Calculated properties

crystal & space group & case & functional & calculated band gap [eV] & measured \\
\hline
cubic SnFeRuZr & F-43m & - & r2SCAN & 0.27 & - \\
half-Heusler SnCoTa & F-43m & - & HSE06 & 1.55 & - \\
tetragonal SnAl2Se & I-42d & - & HSE06 & 1.59 & - \\
cubic SnAuZr6 & Pm-3 & - & r²SCAN+D3(BJ)+SOC & 0.00 & - \\
hexagonal Ga2Sb & P6_3/mmc & -1.2% uniaxial strain along [0001] & optB86b-vdW & 0.00 & - \\
rhombohedral Au2PdLa & R3m & - & HSE06 & 0.00 & - \\
Cu2SiS3 & Cmc21 & - & HSE06 & 2.33 & Cu2SiS3 (phase not stated): band gap 2.56 eV \\
rhombohedral NaGeP & R3m & - & HSE06 & 1.16 & - \\
tetragonal CaNaRbH4 & I4mm & - & evGW0@r²SCAN & 6.15 & - \\
tetragonal AgRhHf4 & P4/mmm & - & HSEsol & 0.00 & - \\
Ag7Pt & Fm-3m & - & HSEsol & 0.00 & - \\
tetragonal Pb3BaO4 & I4mm & +1.5% uniaxial strain along [100], other dimensions held & MN15 & 4.21 & - \\
RbNaLi2S2 & P4mm & - & HSE06 & 3.33 & - \\
trigonal Al5InP4As2 & P3m1 & on the lattice of InAl5P4Sb2 & SCAN & 1.09 & - \\
TaIrAu & Imm2 & - & r²SCAN+rVV10 & 0.00 & - \\
cubic CuIrScMg & F-43m & - & LDA (VWN) & 0.00 & - \\
orthorhombic RuNb2 & Fmmm & - & SG4 & 0.00 & - \\
hexagonal Al3Ni2IrY3 & P-62m & on the lattice of Y3IrPd2Al3 & PBEsol+DMFT & 0.00 & - \\
rhombohedral V3WTi4C4 & R3m & - & r2SCAN & 0.00 & - \\
trigonal In4N3As & P3m1 & - & LDA & 0.00 & - \\
rhombohedral Bi3AsSe3Te3 & R3m & on the lattice of Bi3SbSe3Te3 & HSE06+D3(BJ) & 0.87 & - \\
cadmium telluride & - & +2% biaxial strain in the (110) plane & HSE06 & 1.31 & unstrained CdTe (zincblende, F-43m): band gap 1.49 eV (298 K, direct) \\
orthorhombic NiPtAl4 & Cmmm & - & PBEsol+SOC & 0.00 & - \\
tetragonal InAu & I4_1/amd & - & HSE06 & 0.00 & InAu (phase not stated): band gap 0 eV (a metal, no gap) \\